Computed values

Calculations on a Zn atom (bonded to 4 O at 1.90 to 2.19 Å; 3.5 Å from the defect's centre; 0.4 Å into the amorphous InGaZn4O7 from the interface) at an O vacancy with added 2 H (charge +4; 1.6 Å into the amorphous Al2O3 from the interface) in a stack of amorphous Al₂O₃/amorphous InGaZn₄O₇ heterostructure with HSE06 ΔSCF (remark: atoms' shifts narrowly missed their lab check; one small model of the interface; includes a wider rearrangement of the stack; atoms move off their sites; the passivant doesn't stay bonded at the defect) yield a core-level Zn 2p binding-energy shift (relative to the same atom without the defect) of 1.84 eV.

Calculations on a Zn atom (bonded to 4 O; to 5 O without the defect; 2.53 Å from the defect) at an O vacancy (charge +2; the missing O was bonded to 2 In, 1 Ga and 1 Zn; nearest metals In at 2.1 Å, Ga at 2.2 Å, Zn at 2.5 Å, Zn at 3.6 Å and In at 3.6 Å) in amorphous In-Ga-Zn-O (In:Ga:Zn = 1:3:2) with r²SCAN (remark: not checked against measurements; a learned potential made the glass; without the cell's charged background, about 0.2 eV higher per unit of positive charge; with the core hole its sign may differ) yield an initial-state Zn 1s binding-energy shift (relative to its element's mean in the defect-free film) of 0.10 eV and an initial-state Zn 1s binding-energy shift (relative to the same atom without the defect) of 0.15 eV.